Formula, Space group, System, Method, Remark, Result
diamond cubic Si, Fd-3m, "Te on Si's site next to interstitial O, charge +1, spin 1/2, about Cs symmetry, nucleus: Te with 4 Si at 2.58 to 2.68 Å, part of the defect, 2.68 Å from the atom with the most spin", HSE06, probably depends on the cell's size, ∫(ρ↑ − ρ↓) dV over the atom's Voronoi cell 0.019 electrons; s contribution to the site's PAW-sphere spin magnetisation 0.040 electrons; integrated p spin density inside the atomic PAW sphere -0.023 electrons; integrated d spin density inside the atomic PAW sphere 0.004 electrons
2H-aluminum nitride, -, "(Y_Al + Mg_Al) complex, charge +1, spin 1, about C1 symmetry, nucleus: Mg with 4 N at 1.96 to 2.11 Å, part of the defect, 2.1 Å from the atom with the most spin", PBEsol on HSE06 geometries, -, magnesium-25 quadrupole coupling constant eQV_zz/h -12.1 MHz; ∫(ρ↑ − ρ↓) dV over the atom's Voronoi cell 0.024 electrons
zirconium carbide, Fm-3m, "Au_Zr, rich limits set by the pure elements or spontaneous vacancies, ignoring other compounds", optB86b-vdW on r2SCAN geometries, not checked against measurements, "solution energy of Au under Zr-rich conditions, relative to bulk Au 6.10 eV; solution energy of Au under C-rich conditions, relative to bulk Au 4.92 eV"
cubic BN (F-43m) with a 3.12% Mg fraction on the B sublattice (2.7×10²¹ cm⁻³), -, "periodic array of neutral dopants, at the undoped r2SCAN lattice, no spin-orbit coupling", HSE06 on r2SCAN geometries, not checked against measurements, calculated host Eg without dopants 5.785 eV
surface reaction RuCl2(CO)3_ad → RuCl(CO)3_ad + Cl_ad on Al-terminated RuAl(100) in the presence of 13.0 coadsorbed H per nm², -, 1.07 nm² cell, harmonic transition-state theory on RPBE//rev-vdW-DF2, "the layer rearranges into a higher form than its reference, and a lower one may exist; it may split as it lands; may be too fast, as any rise to the separated fragments isn't counted", log₁₀ of the forward rate constant kf (s⁻¹) at 200 °C 10.7; log₁₀ of the forward rate constant kf (s⁻¹) at 300 °C 11.0; log₁₀ of the forward rate constant kf (s⁻¹) at 400 °C 11.3
rutile tin dioxide, P4_2/mnm, "substitutional Re on the Sn site, net spin 2 μB at charge +1 and 3 μB at charge 0", r²SCAN, one charge would lose its carrier to a band; such values missed their lab check, "lattice relaxation energy in charge state +1, starting from the relaxed structure of charge state 0 0.79 eV; Huang-Rhys parameter for charge state +1, from the relaxed geometry of charge state 0 13; accepting-mode phonon energy ħΩ for charge state +1, along the +1/0 configuration coordinate 55 meV; lattice relaxation energy in charge state 0, starting from the relaxed structure of charge state +1 0.71 eV; Huang-Rhys parameter for charge state 0, from the relaxed geometry of charge state +1 11; accepting-mode phonon energy ħΩ for charge state 0, along the +1/0 configuration coordinate 55 meV"
freestanding (001)-oriented monoclinic HfO2 (P21/c) thin film with a thickness of 6 cation layers, -, "2×1 cell, bare, doped with 1 La for Hf and 1 F for O per 53 Å² cell, dopants in the outermost cation layer", one-shot HSE06 on r2SCAN+rVV10 orbitals and geometries, the same calculation in r2SCAN+rVV10 missed its lab check, segregation energy relative to the film center (negative if favorable) -3.033 eV per La
Si3≡Si• dangling bond near the HfO2/Si(001) interface, -, "0.7 Å into the Si from interface 2, the lower (001) face of Si against HfO2, total charge 0, reaction: Si-H + H2O → Si-OH + H2", RPBE, "one path at one site in one model; an end point may not be fully relaxed; more than one step, with one saddle converged; the path dips below its end; not checked against measurements", ETS − EFS 1.36 eV
titanium disilicide, Fddd, "freestanding 1.07-nm-thick (001)-oriented thin film, with a the shortest axis and c the longest, 5 atomic layers, with 5.1 Cl atoms/nm² adsorbed in an ordered layer on the top face, 300 K, current along [1-10]", r²SCAN, not checked against measurements, ballistic conductance divided by width (Gb/W) 4.36 G₀/nm; Sharvin conductance per unit cross section GSh/A 0.317 ×10¹⁵ S/m²; bulk-normalized ballistic conductance per area 0.510; σ/σ_bulk in the constant relaxation time approximation with τ = τ_bulk 0.339
o-hafnium oxide, Pca21, "(H_i + C_O) complex, charge 0, spin 1/2, on the O site with 3 Hf at a mean 2.10 Å, about C1 symmetry, nucleus: O with 4 Hf at 2.14 to 2.28 Å and 1 H at 2.34 Å, 2.73 Å from the atom with the most spin", r2SCAN on HSE06 geometries, this charge is never the stable one; the electron may be partly the host's own; in a test radical the isotropic part was over 25% off the all-electron value, ¹⁷O isotropic hyperfine coupling constant -9.31 MHz; anisotropic ¹⁷O hyperfine coupling constant b (A∥ = a + 2b) -3.59 MHz
β-Si3N4(0001) surface with 6.0 OH groups and 6.0 NH groups per nm², -, "etch step (*N)2(*NH)Si(OH) + HF(g) + NH3(g) → (*N)2SiF(OH)···*NH2 + NH3(g) (HF adding across the Si-N back bond (to *NH), with NH3 as the proton's relay), 1.50 nm² cell", HSE06-D3(BJ)//r2SCAN+rVV10, "not checked against measurements; the surface is metastable, as it has a lower form", ΔE_rxn with reactants and products at infinite separation 0.51 eV; energy of reaction from infinitely separated reactants to surface-bound products prior to desorption -0.18 eV; desorption energy E_des of the volatile product 0.69 eV
ionization equilibrium [TaO(H3SiO4)(OH)3(H2O)]⁻ ⇌ H⁺ + [TaO(H2SiO4)(OH)3(H2O)]²⁻ in water, -, "ligand, in any protonation state: silicate", DLPNO-CCSD(T)/CBS//B3LYP-D4 plus ωB97M-V/SMD solvation with no outer waters and a literature proton hydration energy, the same calculation in ωB97M-V/SMD missed its lab check; the method's mean absolute error on like measurements is 4.4 log units, ionisation constant pKa at 25 °C 15.4